First-principles data

RbLaAsCl (R3m), +1% biaxial strain in the (0001) plane / SevenNet-0 (machine-learned potential) / volume 34.7 Å³/atom
β-trisilicon tetranitride, P63 starting geometry / PBE+D2 (remark: doubtful: it includes the strain energy of another functional's geometry) / energy relative to the P31c phase -7.38 meV/atom
magnesium cadmium zinc oxide Mg2CdZn2O5 (R3m, no. 160), +1.5% (10-10) biaxial strain / PBE / lattice parameter c 41.94 Å / density 4.628 g/cm3 / average nearest-neighbor distance 2.021 Å / shortest Cd nearest-neighbour distance 2.184 Å / longest Cd–neighbour distance in the first coordination sphere 2.254 Å / relative change in the (10-10) interplanar spacing -1.522 %
elemental silicon, 2D slab / RPBE / lowest zone-center optical phonon frequency (negative if imaginary) -143.8 cm^-1